Computed values

MS2 gives monoclinic ScTaO4 in C2/c (remark: doubtful: it includes the strain energy of another functional's geometry) an energy relative to the P-4m2 structure of -105.5 meV/atom.
PET-MAD-S 1.6 (machine-learned potential) predicts that M-type LuTaO4 in C2/c has an energy relative to the P-4m2 structure of -172.3 meV/atom.
DFT (r2SCAN) gives rhombohedral ordered ZnSe0.5Te0.5 in R3m an energy relative to the P-4m2 structure of 5.15 meV/atom.
MACE-MPA-0 (machine-learned potential) gives tetragonal HfSnO4 in I41/a an energy relative to the P-4m2 structure of -29.24 meV/atom.
MACE-MPA-0 (machine-learned potential) gives trigonal ordered Cd0.5Zn0.5O in P3m1 an energy relative to the P-4m2 structure of 19.34 meV/atom.
WC gives HfNbO4 in Cmmm (remark: doubtful: it includes the strain energy of another functional's geometry) an energy relative to the P-4m2 structure of -25.67 meV/atom.
LAK predicts that orthorhombic GeZrO4 in Cmmm (remark: doubtful: it includes the strain energy of another functional's geometry) has an energy relative to the P-4m2 structure of -176.0 meV/atom.
DFT (PBE) predicts that M'-YTaO4 in P2/c (remark: doubtful: it includes the strain energy of another functional's geometry) has an energy relative to the P-4m2 structure of -231.2 meV/atom.
DFT (PBE) gives trigonal ordered CdSe0.5Te0.5 in P3m1 an energy relative to the P-4m2 structure of 6.35 meV/atom.
DFT (r2SCAN) predicts that orthorhombic ordered Hf0.5Zr0.5O2 in Cmmm (remark: doubtful: it includes the strain energy of another functional's geometry) has an energy relative to the P-4m2 structure of 13.91 meV/atom.
DFT (PBEsol) predicts that AlTaO4 in C2/c has an energy relative to the P-4m2 structure of -152.0 meV/atom.
MACE-MPA-0+D3(BJ) (machine-learned potential) gives β-BiNbO4 an energy relative to the P-4m2 structure of -201.1 meV/atom.
SevenNet-0 (machine-learned potential) predicts that monoclinic ordered Hf0.5Ti0.5O2 in P21/c has an energy relative to the P-4m2 structure of -91.85 meV/atom.
DFT (PBE) gives rhombohedral ordered Cd0.5Zn0.5Te in R3m an energy relative to the P-4m2 structure of 7.23 meV/atom.
DFT (PBE) gives rhombohedral ordered Cd0.5Zn0.5Se in R3m (remark: doubtful: it includes the strain energy of another functional's geometry) an energy relative to the P-4m2 structure of 10.77 meV/atom.
DFT (PBEsol) gives tetragonal ordered Hf0.5Zr0.5S2 in I41/a an energy relative to the P-4m2 structure of -5.76 meV/atom.
DFT (PBEsol) predicts that tetragonal ordered Hf0.5Zr0.5Se2 in I41/a has an energy relative to the P-4m2 structure of -9.19 meV/atom.